- B2 NiAl: r²SCAN density of states within about 0.4 eV of the Fermi energy 0.413 states/eV per atom
- fcc Ru: LAK density of states within about 0.4 eV of the Fermi energy 1.087 states/eV per atom
- MnAu2 intermetallic (I4/mmm), neutral gold vacancy (V_Au), periodic cell with 27 atoms: r²SCAN density of states within about 0.4 eV of the Fermi energy 0.370 states/eV per atom, spin polarization P close to the Fermi level -18.43 %, cell spin magnetic moment 38.45 μB, maximum atom-resolved spin moment 4.196 μB
- SiSn (R3m), gallium atom occupying a silicon lattice site (Ga_Si) (next to 3 Si and 1 Sn), 6.25% Ga doping: GGA-PBEsol density of states within about 0.4 eV of the Fermi energy 0.104 states/eV per atom
- lead niobium oxide PbNbO3 (Pm-3m): r²SCAN density of states within about 0.4 eV of the Fermi energy 0.370 states/eV per atom
- Ti3WSi8 (Pm): r²SCAN density of states within about 0.4 eV of the Fermi energy 0.385 states/eV per atom
- NbWS3Se (P3m1), As substituting for S (site 3 of 3), 16.7% As: optB88-vdW (remark: doubtful) density of states within about 0.4 eV of the Fermi energy 0.583 states/eV per atom
- zirconium silver copper silicide Zr2AgCuSi4 (P-4m2): GGA-PBEsol (remark: doubtful) density of states within about 0.4 eV of the Fermi energy 0.364 states/eV per atom
- tin silicide Sn7Si (P-43m), antimony atom occupying a silicon lattice site (Sb_Si), sublattice concentration 1/4: r2SCAN+D3(BJ) density of states within about 0.4 eV of the Fermi energy 0.115 states/eV per atom
- IrNiCu intermetallic (P3m1): WC density of states within about 0.4 eV of the Fermi energy 1.197 states/eV per atom, spin polarization P close to the Fermi level -18.11 %, maximum atom-resolved spin moment 0.500 μB
- PtNi3Al4 intermetallic (R3), gallium atom occupying an aluminum lattice site (Ga_Al) (next to 6 Al, 6 Ni and 1 Pt), 6.25% Ga doping: GGA-PBE (remark: doubtful) density of states within about 0.4 eV of the Fermi energy 0.274 states/eV per atom
- SnHfGe2 (R3m), As substituting for Ge (next to 3 Hf and 1 Sn), 7.14% As: r²SCAN (remark: doubtful: the average over energy may be far from the value at the Fermi level itself, and can even change the other way) density of states within about 0.4 eV of the Fermi energy 0.189 states/eV per atom
- CdO (Fm-3m), Al substituting for Cd, 1 in 16: GGA-PBEsol density of states within about 0.4 eV of the Fermi energy 0.041 states/eV per atom
- Ag3In intermetallic (P-3m1): DFT-LDA (remark: doubtful) density of states within about 0.4 eV of the Fermi energy 0.289 states/eV per atom
- tin silicide Sn3Si5 (P3m1), phosphorus atom occupying a silicon lattice site (P_Si) (site 4 of 5), sublattice concentration 1/20: DFT-LDA (remark: doubtful) density of states within about 0.4 eV of the Fermi energy 0.224 states/eV per atom
- ZrTiN2 (P4/mmm), neutral Zr vacancy, 32-atom cell: r²SCAN density of states within about 0.4 eV of the Fermi energy 0.383 states/eV per atom
- NbWS4 (P-6m2), Ta substituting for Nb, 11.1% Ta: optB88-vdW density of states within about 0.4 eV of the Fermi energy 0.353 states/eV per atom
- Co2Cu intermetallic (P-3m1): GGA-PBEsol density of states within about 0.4 eV of the Fermi energy 0.811 states/eV per atom, spin polarization P close to the Fermi level -57.65 %, maximum atom-resolved spin moment 1.663 μB
- lithium silver fluoride Li2AgF4 (C2/c): GGA-PBE (remark: doubtful: the average over energy may be far from the value at the Fermi level itself, and can even change the other way) density of states within about 0.4 eV of the Fermi energy 0.378 states/eV per atom
- Fe3Co3Ni2Pd intermetallic (P31m): GGA-PBEsol density of states within about 0.4 eV of the Fermi energy 1.200 states/eV per atom, spin polarization P close to the Fermi level -51.72 %, maximum atom-resolved spin moment 2.509 μB, FeCoPd–FeCoNi mixing energy (P3m1 endmembers as reference) 5.953 meV per atom
- TaMoN2 (Pmm2), O substituting for N (next to 2 Mo and 4 Ta), 12.5% O: r²SCAN density of states within about 0.4 eV of the Fermi energy 0.395 states/eV per atom
- Sn2SiGe3 (P3m1), gallium atom occupying a tin lattice site (Ga_Sn) (next to 3 Ge and 1 Si), sublattice concentration 1/8: DFT-LDA density of states within about 0.4 eV of the Fermi energy 0.139 states/eV per atom
- titanium molybdenum rhenium sulfide TiMo2ReS8 (Pmm2): GFN1-xTB (tight binding) density of states within about 0.4 eV of the Fermi energy 0.579 states/eV per atom
- TaMoS3Se (P3m1), P substituting for S (site 1 of 3), 1 in 12: GGA-PBE density of states within about 0.4 eV of the Fermi energy 0.347 states/eV per atom
- chromium niobium carbide CrNbC2 (R-3m), neutral carbon vacancy (V_C), periodic cell with 28 atoms: GGA-PBEsol density of states within about 0.4 eV of the Fermi energy 0.572 states/eV per atom, spin polarization P close to the Fermi level 32.40 %, cell spin magnetic moment 10.26 μB, maximum atom-resolved spin moment 1.676 μB
- Pt2Si (P-62m): DFT-LDA density of states within about 0.4 eV of the Fermi energy 0.224 states/eV per atom
- Re3MoO12 (P4/mmm), neutral Mo-on-Re antisite (site 2 of 2), 32-atom cell: GGA-PBE density of states within about 0.4 eV of the Fermi energy 0.185 states/eV per atom
- L10 NiCu, platinum atom occupying a nickel lattice site (Pt_Ni), 25% Pt doping: r2SCAN+SOC (remark: doubtful: the average over energy may be far from the value at the Fermi level itself, and can even change the other way) density of states within about 0.4 eV of the Fermi energy 0.976 states/eV per atom
- PbSi3Ge4 (P-4m2), neutral antisite silicon on the germanium sublattice (Si_Ge) (next to 2 Pb and 2 Si), periodic cell with 32 atoms: revPBE density of states within about 0.4 eV of the Fermi energy 0.082 states/eV per atom
- tungsten molybdenum carbide WMoC (P21212): r²SCAN density of states within about 0.4 eV of the Fermi energy 0.501 states/eV per atom
- AuCu5Sn6 (P-3m1), In substituting for Sn (site 3 of 3), 5.56% In: PW91 density of states within about 0.4 eV of the Fermi energy 0.343 states/eV per atom
- PbZrTe3 (R3m), neutral Zr vacancy, 35-atom cell: rev-vdW-DF2 density of states within about 0.4 eV of the Fermi energy 0.366 states/eV per atom